compound & space group & theory & remark & result \\
\hline
TiIr6Al5 & Immm & r2SCAN & - & reflectivity at 450 nm 45 %; reflectivity at 550 nm 42 %; reflectivity at 633 nm 48 %; reflectivity at 650 nm 48 % \\
In3Zr3TiSe8 & R-3m & r2SCAN+rVV10 & - & dNN(Ti–Se) 2.66 Å; dNN(Zr–Se) 2.70 Å; dNN(In–Se) 3.14 Å \\
tetragonal AgIn3Sb2Te2 & P-4m2 & r2SCAN+rVV10 & - & dE_g/dP 80.7 meV/GPa; calculated band gap volume deformation potential -3.63 eV; calculated direct-gap volume deformation potential aV -3.63 eV; bulk modulus B 45.0 GPa \\
monoclinic BiO6ScSr2 & P21/c & r2SCAN & - & m*_DOS (electrons) 0.83 m_0; conduction-band effective DOS at 300 K 1.9e+19 per cm³; energy difference between the first and second conduction bands 0.00 eV; effective hole mass 4.3 m_0; hole density-of-states effective mass 11 m_0; Nv at 300 K 9.1e+20 per cm³ \\
orthorhombic ordered Cs0.5Li0.5PmS2 & Cmcm & r2SCAN+rVV10 & - & a-axis electron effective mass 0.29 m_0; electron effective mass along b 0.85 m_0; electron effective mass along [001] 1.6 m_0 \\
monoclinic CoO8P2Sr2 & P21/c & r2SCAN+U & - & Js 0.066 T \\
hexagonal Co3Mg2Si & P63/mmc & r2SCAN & - & absorption cross section per particle volume (C_abs/V) for a small sphere immersed in water, 400 to 700 nm 16 μm²/μm³; absorption cross section per particle volume (C_abs/V) for a small sphere immersed in water, 700 to 1350 nm 4.0 μm²/μm³ \\
monoclinic CrPt2S6 & C2/m & r2SCAN+rVV10 & metallic, and in good metals electrons carry most of the heat & bulk modulus divided by modulus of rigidity 3.05; longitudinal wave velocity 3.53 km s⁻¹; shear-wave speed cs 1.69 km s⁻¹; vm 1.90 km s⁻¹; ΘD 212 K; κ_min 0.54 W m⁻¹ K⁻¹ \\
Mg2ZnGa2 & Amm2 & r2SCAN & - & mean atoms-in-molecules (AIM) basin volume for Mg 6.7 Å³; mean atoms-in-molecules (AIM) basin volume for Zn 21.6 Å³; mean atoms-in-molecules (AIM) basin volume for Ga 27.1 Å³ \\
La15Ni8O32 & Cm & HSE06 & - & calculated energy gap for one spin direction 3.97 eV \\
ScNiRu2B & P4/mmm & r2SCAN & - & 2p-projected electron count per B site in the occupied bands 2.6; occupied B 2p band center relative to the Fermi level -4.37 eV \\
monoclinic C5H11CuNO7S & P21 & HSE06 & - & calculated band gap 3.40 eV \\